DFT results

Crystal  System  Method  Remark  ¹⁷O QCC (C_Q) [MHz]
low-density non-crystalline InGaZnO4 (mass density 5.53 g/cm³)  O atom (bonded to 1 Ga and 2 Zn; 3.51 Å from the defect) at an O vacancy (charge +2; the missing O was bonded to 2 In and 1 Zn; nearest metals Zn at 2.8 Å, In at 2.9 Å, Zn at 3.2 Å, In at 3.3 Å and Ga at 3.6 Å)  LAK on r2SCAN geometries  such values missed their lab check; a learned potential made the glass  5.15